We ran r2SCAN meta-GGA on Ag16Cu8PtP7Se32 in P1 and found that its density is 5.86 g/cm³, its energy above competing phases is 40 meV/atom, its cohesive energy is 3.08 eV/atom and its states at Fermi level is 0.00 per eV per atom.

We ran r2SCAN meta-GGA on Y3Co in Pnma and found that its density is 5.12 g/cm³, its energy above competing phases is 28 meV/atom, its cohesive energy is 4.30 eV/atom and its states at Fermi level is 0.98 per eV per atom.

As measured, CdGeO3 (C2/c) has a density of 5.7 g/cm³ (diopside type, direct density measurement). We ran r2SCAN meta-GGA on CdGeO3 in C2/c and found that its density is 5.94 g/cm³, its energy above competing phases is 5 meV/atom and its cohesive energy is 4.33 eV/atom.

We ran r2SCAN meta-GGA on RbBiClF3 in Pbca and found that its density is 5.31 g/cm³, its energy above competing phases is 26 meV/atom and its cohesive energy is 3.63 eV/atom.

We ran r²SCAN0 on Ag8Bi7TiF32 in I4/mmm and found that its density is 7.03 g/cm³ and its energy above competing phases is 60 meV/atom.

We ran r²SCAN+rVV10 on Bi3Te in Pmm2 and found that its density is 9.29 g/cm³, its energy above competing phases is 93 meV/atom, its cohesive energy is 2.56 eV/atom and its states at Fermi level is 0.73 per eV per atom.

We ran r2SCAN meta-GGA on CsPd5As3 in Cmcm and found that its density is 8.25 g/cm³, its energy above competing phases is 23 meV/atom, its cohesive energy is 3.77 eV/atom and its states at Fermi level is 0.46 per eV per atom.

We ran r²SCAN+rVV10 on Ag2CdSiSe3S in Cm and found that its density is 5.33 g/cm³, its energy above competing phases is 43 meV/atom and its cohesive energy is 3.40 eV/atom.